{"compound": "gas-phase reaction PCl3 → PCl2 + Cl", "method": "r²SCAN-D4//PBE0-D3(BJ)", "bond dissociation enthalpy at 298 K [kJ/mol]": 315.9}